We ran PET-OMAD-S+D3(BJ) (machine-learned potential) on ZrLi2RbCsSe4 in P2 and found that its lowest optical phonon at the zone centre (negative if imaginary) is 41.00 cm⁻¹.

When ZnPdRhCd in F-43m (on the lattice of MgRhPdZn) is calculated with r2SCAN meta-GGA, the lowest optical phonon at the zone centre (negative if imaginary) is 176.2 cm⁻¹.

We ran GGA-PBEsol on AgLaSi in I41md (-2.4% biaxial strain in the (001) plane) and found that its lowest optical phonon at the zone centre (negative if imaginary) is 79.56 cm⁻¹.

We ran GGA-PBEsol on MgZn4Se2Te3 in R3m (on the lattice of MgCd4Se2Te3) and found that its lowest optical phonon at the zone centre (negative if imaginary) is 29.20 cm⁻¹.

We ran GAM on Hg3CdSTe3 in Amm2 (+0.8% biaxial strain in the (001) plane) and found that its lowest optical phonon at the zone centre (negative if imaginary) is 17.89 cm⁻¹.

When full-Heusler Fe2TiGe (on the lattice of TiFe2Si) is calculated with PET-OMat-S (machine-learned potential), the lowest optical phonon at the zone centre (negative if imaginary) is 258.8 cm⁻¹.

When SnAgY2 in Amm2 is calculated with HSE03, the lowest optical phonon at the zone centre (negative if imaginary) is 76.27 cm⁻¹.

When NiFeMn2 in Pmm2 (at 4 GPa) is calculated with MEAM (force field), the lowest optical phonon at the zone centre (negative if imaginary) is 120.7 cm⁻¹.

We ran PET-OMat-S (machine-learned potential) on Ga4P2AsSb in P3m1 and found that its lowest optical phonon at the zone centre (negative if imaginary) is 39.57 cm⁻¹.

When ZnTi2Sb3 in P-4m2 is calculated with GGA-PBEsol, the lowest optical phonon at the zone centre (negative if imaginary) is 84.89 cm⁻¹, the resistivity from phonons at 300 K (in the basal plane) is 29.73 μΩ cm, the resistivity from phonons at 300 K (along c) is 91.87 μΩ cm, the electron-phonon coupling constant λ is 0.371 and the electrons' mean free path at 300 K is 4.692 nm.

We ran MACE-MPA-0 (machine-learned potential) on Ta2Ca3O8 in R-3m and found that its lowest optical phonon at the zone centre (negative if imaginary) is -66.20 cm⁻¹.

When TeI3 in Cm is calculated with r2SCAN+D3(BJ), the lowest optical phonon at the zone centre (negative if imaginary) is 21.38 cm⁻¹.

We ran HSE06 hybrid DFT on VAg3Te4 in P-43m (+2% biaxial strain in the (110) plane) and found that its lowest optical phonon at the zone centre (negative if imaginary) is 34.50 cm⁻¹.

When SnSi3 in Pmmn (-2.25% biaxial strain in the (010) plane, other dimensions held) is calculated with DFT-LDA, the lowest optical phonon at the zone centre (negative if imaginary) is 66.43 cm⁻¹.

We ran r2SCAN meta-GGA on kesterite-type CZGS (-1.5% biaxial strain in the (110) plane) and found that its lowest optical phonon at the zone centre (negative if imaginary) is 77.22 cm⁻¹.

When Cu2YMg in Fm-3m is calculated with HSE06 hybrid DFT, the lowest optical phonon at the zone centre (negative if imaginary) is 75.81 cm⁻¹.